{"formula": "CrPt₉In₂", "sg": "P4/mmm", "xc": "r2SCAN", "principal component of the electric field gradient at the chromium site [×10²¹ V/m²]": 1.69, "absolute value of the nuclear quadrupole coupling constant of chromium [MHz]": 6.12, "maximum chromium nuclear quadrupole resonance (NQR) frequency [MHz]": 3.06}
{"formula": "m-ZrO₂", "case": "Si-Ge pair (Si(Zr)–Ge(Zr))", "xc": "HSE06", "remark": "some electrons of Ge_Zr–Si_Zr(-4) may be the host's own; a level of Ge_Zr–Si_Zr may be missing", "metastable (3−/4−) transition level above the valence band [eV]": 5.15, "metastable (3−/4−) transition level below the conduction band [eV]": 0.13}
{"formula": "Fe₄Al₃B₂", "sg": "P4/mmm", "case": "neutral vacant Al site, 4o, (x, y, z) = (0.16, 0.5, 0.5), μ_Al at the Al-rich limit", "xc": "r2SCAN", "remark": "ends as Fe on Al's site beside a vacancy of Fe", "Δμ_tot [Bohr magnetons]": 4.1}
{"formula": "hexagonal antiperovskite Ba₃SbN", "case": "vacant Ba site", "xc": "r2SCAN+rVV10 with HSE06 band edges", "0–0 transition energy for electron capture starting from charge state +2 [eV]": 1.11, "Franck–Condon shift for electron capture at charge +2 [eV]": 0.75, "mean phonon energy of the q → q − 1 electron-capture transition with q = +2 [meV]": 21, "classical electron capture barrier for charge state +2 [eV]": 0.05}